Compound	Space group	Case	Theory	Remark	Result
reaction HI* → H* + I* on Al/Ir-terminated IrAl(110) precovered with 4.9 I per nm²	-	surface cell area 1.02 nm²	harmonic transition-state theory on RPBE//rev-vdW-DF2	any barrier to entering the layer is left out	log10 of the reactive uptake coefficient at 300 °C, excluding site blocking by the layer -5.9
gaseous InEtCl2	-	name: dichloro(ethyl)indium	binary-encounter-Bethe (BEB) theory on G0W0 levels//ωB97X-D3(BJ)	not checked against measurements	electron collisional ionisation rate coefficient in a Maxwellian plasma with kT_e = 2 eV 3.5e-16 m³/s; electron collisional ionisation rate coefficient in a Maxwellian plasma with kT_e = 3 eV 3.2e-15 m³/s; electron collisional ionisation rate coefficient in a Maxwellian plasma with kT_e = 5 eV 2.2e-14 m³/s; electron collisional ionisation rate coefficient in a Maxwellian plasma with kT_e = 10 eV 1.2e-13 m³/s
w-AlN	-	Ca–Mg complex (Ca_Al–Mg_Al), charge 0, spin 1, about Cs symmetry, nucleus: N with 2 Al at 1.87 Å, 1 Mg at 2.06 Å and 1 Ca at 2.25 Å, 3.77 Å from the atom with the most spin	DD-PBE0 on HSE06 geometries	the ground state is unsure	isotropic hyperfine parameter A_iso of ¹⁴N 9.65 MHz; nitrogen-14 anisotropic hyperfine parameter (A∥ − a)/2 17.4 MHz; quadrupolar coupling constant CQ for nitrogen-14 5.61 MHz; Voronoi spin population of the atom 0.744 electrons
all-amorphous HfO2-on-SiO2 stack	-	Si atom (bonded to 1 H at 1.45 Å and 3 O at 1.63 to 1.64 Å; bonded to the added H; 0.2 Å into the amorphous SiO2 from the interface) at interstitial H (charge -1; 0.4 Å into the amorphous SiO2 from the interface) in a stack	PBEsol ΔSCF on HSE06 geometries	atoms' shifts narrowly missed their lab check; one small model of the interface; includes a wider rearrangement of the stack; the frozen core made Si's shifts 12% too large in test molecules	Si 2p core-electron binding energy shift (ΔCEBE), zeroed at the interior average of the amorphous SiO2 film without the defect -1.17 eV; Si 2p initial-state shift with respect to the average binding energy in the interior of the amorphous SiO2 without the defect -0.74 eV; Si 2p final-state shift, referenced to the mean peak position in the interior of the pristine amorphous SiO2 -0.43 eV
amorphous Si2N2O with 1.7 NH2, 3.4 OH and 3.4 NH per nm²	-	Al atom (bonded to 3 C, and to O of the surface) of intact adsorbed AlMe3, coverage 0.85 per nm²	r2SCAN ΔSCF on r2SCAN+rVV10 geometries	its lab check passed, but had no case like this; one small patch, and a learned potential made the glass; the surface is metastable, as it has a lower form; its calibration, in a metal, may not carry over	BE(Al 2p3/2) relative to E_vac of the surface prior to adsorption (single-line experimental calibration) 77.19 eV
the reaction TaF* → Ta* + F* on Al-terminated Al3Ta(110) precovered with 8.6 F per nm²	-	1.4 nm² cell	rev-vdW-DF2	this method missed its lab check on clean surfaces' barriers; the surface itself rearranges; the layer rearranges into a higher form than its reference, and a lower one may exist; the barrier may be too high, as the path starts above the reactants' lowest state; the saddle has no imaginary mode on a rigid slab	activation barrier relative to the adsorbed reactant 2.25 eV
Co diffusion along the coincidence interface of Ru(0001) with N-terminated TiN(111)	-	16:13 lattice match, 13.9° rotation, strains of 0.3% and 0.3% in TiN	r2SCAN meta-GGA	this method missed its lab check; an idealized interface	energy penalty for substitutional occupancy by Co relative to its most stable state there 0.00 eV; energy of the Co_Ru–V_Ru pair relative to the most stable Co state there 0.80 eV; relative stability of the Co interstitial/interstitialcy (energy above the lowest-energy Co state there) 2.52 eV
reaction Ni(acac)* → Ni(CH3C(O)CHC(CH2)O)* + H* on Al-terminated Ni2Al3(10-11)	-	acac: acetylacetonate	harmonic transition-state theory on optB88-vdW//rev-vdW-DF2	the same calculation in rev-vdW-DF2 missed its lab check on barriers; the barrier may be too low, as DFT didn't follow the whole path	200 °C forward rate constant, log10(k/s⁻¹) 9.6; 300 °C forward rate constant, log10(k/s⁻¹) 10.1; 400 °C forward rate constant, log10(k/s⁻¹) 10.5; base-10 logarithm of the per-site reverse rate constant in s⁻¹ at 300 °C and unit coverages 9.2
θ-Al2O3	C2/m	N–H complex (N_O–H_i), charge -1, spin 1/2, on the O site with 3 Al at a mean 1.83 Å, about Cs symmetry, nucleus: O with 3 Al at 1.79 to 1.86 Å, 2.39 Å from the atom with the most spin, mean of 2 alike	PBEsol on HSE06 geometries	this charge is never the stable one	Fermi contact hyperfine coupling a_iso of ¹⁷O -68.5 MHz; ¹⁷O dipolar hyperfine coupling T (A∥ = a_iso + 2T) -3.74 MHz; ¹⁷O CQ 2.83 MHz; Voronoi spin population of the atom 0.033 electrons
clean β-Ga2O3(010) surface	-	surface O atom (bonded to 2 Ga, and to Si of the adsorbate; 0.1 Å above the adsorbate-free surface's top heavy atom) beside reacted trisilylamine (split into H8NSi3 (on Ga and O) and H (on Ga)), adsorption density 0.73 nm⁻²	PBEsol ΔSCF on r2SCAN+rVV10 geometries	its lab check passed, but had no case like this; the surface is metastable, as it has a lower form; other products may be lower	BE(O 1s) relative to E_vac of the surface prior to adsorption (single-line experimental calibration) 537.62 eV; ΔEB(O 1s) relative to the substrate line 1.20 eV
baddeleyite-type HfO2	-	Mg–Zr complex (Mg_Hf–Zr_Hf), charge -1, spin 1/2, about C1 symmetry, nucleus: Zr with 7 O at 1.97 to 2.32 Å, part of the defect, 4.33 Å from the atom with the most spin	r2SCAN on HSE06 geometries	this charge is never the stable one	e²qQ/h (⁹¹Zr) -24.4 MHz; Voronoi spin population of the atom 0.000 electrons
chlorinated rutile TiO2(110), with 2.6 terminal Cl and 2.6 bridging Cl per nm²	-	recoil ejection of O from the surface, O atom 1.26 Å below the topmost atom, with 2 O-Ti bonds to the surface, recoil along the outward surface normal, 1.15 nm² cell, 0 K	r2SCAN meta-GGA	-	mean oxygen-titanium bond length to the surface before the kick 1.81 Å; QTAIM charge of the kicked O atom prior to the kick -0.95 e; average net atomic charge (Bader) per Ti atom bonded to it before the recoil is applied 2.24 e
amorphous sp²-BN	-	reaction B-N + HCl → B-Cl + H-N of one molecule with one B-N bond, before the molecule arrives at one representative 1.44 Å B–N bond, attacked B coordinated by 3 N, leaving N by 3 B at 110° and 119° to that bond	r2SCAN+rVV10	the glass is a bond-switching model	attacked-B Bader charge 2.26 e; Bader charge q(N) of the leaving atom -2.26 e
cubic TiN	Fm-3m	Cd atom occupying a N lattice site, chemical-potential range limited by precipitation of the pure elements or by vacancies forming spontaneously, without other compounds as competing phases	r2SCAN meta-GGA	not checked against measurements	defect formation energy of dissolved Cd, Ti-rich chemical potentials, bulk Cd reference 7.68 eV; defect formation energy of dissolved Cd, N-rich chemical potentials, bulk Cd reference 9.89 eV
isolated In adatom on an unsupported 1T-ZrSe2 monolayer	-	-	r2SCAN+rVV10 + spin-orbit coupling	a shallow level, mostly set by the cell's size; depends on the cell's size; such values missed their lab check	E(0/+) - E_VBM 0.51 eV; E_CBM - E(0/+) 0.18 eV; (+1/0) transition level referenced to vacuum -5.32 eV
an O vacancy near the interface of Al2O3 on As-terminated In0.5Ga0.5As(001)	-	1.8 Å into the amorphous Al2O3 from interface 1, the upper As-terminated (001) face of In0.5Ga0.5As against Al2O3, at a site bonded to 4 Al	HSE06 hybrid DFT	one site in one model; one charge is only metastable; the glass itself may hold the carrier; this method missed its lab check; includes rebonding	configuration-coordinate difference ΔQ between the 0 and -2 charge states 12.3 amu^½ Å
amorphous In-Zn-O with In:Zn = 1:5	-	O atom (bonded to 4 Zn; 3.26 Å from the defect) at an O vacancy (charge 0; the missing O was bonded to 1 In and 3 Zn; nearest metals Zn at 1.3 Å, Zn at 1.5 Å, Zn at 2.1 Å, In at 2.6 Å and In at 3.4 Å)	r2SCAN meta-GGA	such values missed their lab check; a learned potential made the glass; includes a lasting rearrangement of the glass; the sign means little, as η is near 1	¹⁷O NMR quadrupolar coupling parameter C_Q 1.90 MHz; asymmetry ηQ of the quadrupole coupling tensor 0.98
reaction Co(iPr-dad)2(g) + 8 SiH2I2(g) → CoSi2(s) + 2 CH3CCH(g) + 3 C2H4(g) + 6 SiI2(g) + 4 HCN(g) + 10 H2(g) + 4 HI(g)	-	iPr-dad: 1,4-diisopropyl-1,4-diazabutadiene	r2SCAN+rVV10//rev-vdW-DF2	this method missed its lab check, putting depositions too far uphill	ΔE_elec of reaction 25.66 eV; ΔG at 200 °C with each gas at 1 bar 9.58 eV; ΔG at 300 °C with each gas at 1 bar 6.69 eV; ΔG at 400 °C with each gas at 1 bar 3.79 eV
amorphous In-Ga-Zn oxide (In:Ga:Zn = 3:2:1)	-	O atom (bonded to 1 In and 2 Ga; 3.55 Å from the defect) at interstitial H (charge +1; as a hydroxyl; nearest metals Ga at 2.3 Å, Zn at 2.5 Å, Ga at 2.7 Å, In at 2.7 Å and Ga at 3.0 Å)	LAK on r2SCAN geometries	such values missed their lab check; a learned potential made the glass	¹⁷O NMR quadrupolar coupling parameter C_Q 4.93 MHz
Si–O bond cleavage in SiF3-OSi(OH)3 (a cluster model of SiO2) by HF2⁻ in aqueous solution	-	1 M etchant, 4 more waters treated explicitly, associative channel	LC-ωPBE-D3(BJ)/SMD//B3LYP-D4	this method missed its lab check	activation free energy at 25 °C (largest rise from the reactants or any earlier minimum) 24.8 kJ mol⁻¹; common logarithm of the transition-state theory (TST) rate per bond per second in 1 molar etchant at 25 °C 8.4
SiO2 on Si(111)	-	Si atom (bonded to 4 O at 1.59 to 1.64 Å; 4.0 Å from the defect's centre; 2.2 Å into the amorphous SiO2 from the interface) at an O dangling bond (backed by one Si) (charge 0; spin moment 1 μB; 4.2 Å into the amorphous SiO2 from the interface) in a stack	PBEsol ΔSCF on HSE06 geometries	atoms' shifts narrowly missed their lab check; one small model of the interface; the mean of any spin-split line; atoms move off their sites; the defect has rebonded away from its first site; the frozen core made Si's shifts 12% too large in test molecules	EB(Si 2p, with defect) − EB(Si 2p, same atom without defect) 0.22 eV
NiAl	Pm-3m	under a constant hydrostatic tension of 2 GPa, in shear on (110) along [001], other stresses relaxed, stress and strain counted from the hydrostatic state	r2SCAN meta-GGA	-	relative change in shear-plane spacing at 1.4% shear strain 0.0 %; relative change in shear-plane spacing at 3.5% shear strain 0.2 %; relative change in shear-plane spacing at 7% shear strain 0.9 %; relative change in shear-plane spacing at 10.5% shear strain 2.0 %; relative change in shear-plane spacing at 14% shear strain 3.2 %; relative change in shear-plane spacing at 17.5% shear strain 4.8 %
ZnTe (space group F-43m) doped with Br to 1.1×10²¹ cm⁻³ (6.25% substitution of Te)	-	neutral dopants in a periodic supercell, lattice constants fixed at the undoped r2SCAN+rVV10 values, without SOC	LAK on r2SCAN geometries	not checked against measurements	number of conduction electrons per impurity atom 1
pristine Ta(110)	-	ordered monolayer of the carboxylic acid C3H6O2 (R-COOH → RCOO* + ½ H2, R = ethyl), 5.21 molecules per square nanometre, with 2 in the computational cell	rev-vdW-DF2	not checked against measurements; a carboxylate has bent over, and binds through its carbon too	per-molecule reaction energy ΔEr (from the uncoated surface and gaseous reactant, ΔEr < 0 favorable) -3.29 eV; area-normalised energy of reaction between the uncoated substrate and the vapour (negative when exothermic) -17.2 eV/nm²